DFT results

PtNi₃Si₄ (P2₁/m); anisotropic Eliashberg theory in r2SCAN; superconducting temperature by anisotropic Eliashberg theory in r2SCAN: 0.0 K
AlZr₄N₂ (Cmcm); anisotropic Eliashberg theory in r2SCAN; superconducting temperature by anisotropic Eliashberg theory in r2SCAN: 0.6 K
Sc₆As₅S (C2/m); anisotropic Eliashberg theory in r2SCAN; superconducting temperature by anisotropic Eliashberg theory in r2SCAN: 0.0 K
Tb₄Se₅ (I4/m); anisotropic Eliashberg theory in r2SCAN; superconducting temperature by anisotropic Eliashberg theory in r2SCAN: 0.1 K
ZrTaC2 (P4/mmm); anisotropic Eliashberg theory in r2SCAN; superconducting temperature by anisotropic Eliashberg theory in r2SCAN: 7.1 K
Bi₅Sc₆Te (C2/m); anisotropic Eliashberg theory in r2SCAN; superconducting temperature by anisotropic Eliashberg theory in r2SCAN: 0.0 K
LuPtSn (P-62m); anisotropic Eliashberg theory in r2SCAN; superconducting temperature by anisotropic Eliashberg theory in r2SCAN: 0.0 K
TiVC2 (R-3m); anisotropic Eliashberg theory in r2SCAN; superconducting temperature by anisotropic Eliashberg theory in r2SCAN: 6.0 K
ScHfN2 (R-3m); anisotropic Eliashberg theory in r2SCAN; superconducting temperature by anisotropic Eliashberg theory in r2SCAN: 1.4 K
Sc₂MgS₃ (P3̄m1); anisotropic Eliashberg theory in r2SCAN; superconducting temperature by anisotropic Eliashberg theory in r2SCAN: 3.6 K
HgLa₄Te₃ (Cmmm); anisotropic Eliashberg theory in r2SCAN; superconducting temperature by anisotropic Eliashberg theory in r2SCAN: 0.0 K
LuPtAl (P-62m); anisotropic Eliashberg theory in r2SCAN; superconducting temperature by anisotropic Eliashberg theory in r2SCAN: 0.3 K
TaV2C (P4/nmm); anisotropic Eliashberg theory in r2SCAN; superconducting temperature by anisotropic Eliashberg theory in r2SCAN: 8.2 K
Sn₂La₄I₃ (P3̄m1); anisotropic Eliashberg theory in r2SCAN; superconducting temperature by anisotropic Eliashberg theory in r2SCAN: 0.0 K
TbCu4Hg (F-43m); anisotropic Eliashberg theory in r2SCAN; superconducting temperature by anisotropic Eliashberg theory in r2SCAN: 0.0 K
TcHfB₂ (Pnma); anisotropic Eliashberg theory in r2SCAN; superconducting temperature by anisotropic Eliashberg theory in r2SCAN: 1.1 K